[r²SCAN] Ca₅In₂ (R3̄m, #166): absorption of a small sphere in water (400 to 700 nm) = 27 μm²/μm³, absorption of a small sphere in water (700 to 1350 nm) = 5.5 μm²/μm³
[r²SCAN] WMo₂Cr (F4̄3m, #216): absorption of a small sphere in water (400 to 700 nm) = 8.4 μm²/μm³, absorption of a small sphere in water (700 to 1350 nm) = 3.4 μm²/μm³
[r²SCAN] Mg₄Ru (I4/m, #87): absorption of a small sphere in water (400 to 700 nm) = 11 μm²/μm³, absorption of a small sphere in water (700 to 1350 nm) = 6.4 μm²/μm³
[r²SCAN] FrZn₂F₆ (P3̄1m, #162): absorption of a small sphere in water (400 to 700 nm) = 11 μm²/μm³, absorption of a small sphere in water (700 to 1350 nm) = 10 μm²/μm³
[r²SCAN] CaAgTl (P6̄m2, #187): absorption of a small sphere in water (400 to 700 nm) = 29 μm²/μm³, absorption of a small sphere in water (700 to 1350 nm) = 6.2 μm²/μm³
[r²SCAN] Ba₃AuGa (Fmmm, #69): absorption of a small sphere in water (400 to 700 nm) = 31 μm²/μm³, absorption of a small sphere in water (700 to 1350 nm) = 8.2 μm²/μm³
[r²SCAN] V₂IrB₂ (Pnnm, #58): absorption of a small sphere in water (400 to 700 nm) = 12 μm²/μm³, absorption of a small sphere in water (700 to 1350 nm) = 3.8 μm²/μm³
[r2SCAN+rVV10] BiIn₂S₄ (Imma, #74): absorption of a small sphere in water (400 to 700 nm) = 4.9 μm²/μm³, absorption of a small sphere in water (700 to 1350 nm) = 10 μm²/μm³
[r²SCAN] MgIrAl (P6̄2m, #189): absorption of a small sphere in water (400 to 700 nm) = 15 μm²/μm³, absorption of a small sphere in water (700 to 1350 nm) = 4.2 μm²/μm³
[r²SCAN] LaYMg₆ (R3̄m, #166): absorption of a small sphere in water (400 to 700 nm) = 17 μm²/μm³, absorption of a small sphere in water (700 to 1350 nm) = 5.2 μm²/μm³
[r²SCAN] Pt₃Sn (P6₃/mmc, #194): absorption of a small sphere in water (400 to 700 nm) = 14 μm²/μm³, absorption of a small sphere in water (700 to 1350 nm) = 4.9 μm²/μm³
[r²SCAN] CaAg₃ (P6₃/mmc, #194): absorption of a small sphere in water (400 to 700 nm) = 50 μm²/μm³, absorption of a small sphere in water (700 to 1350 nm) = 1.6 μm²/μm³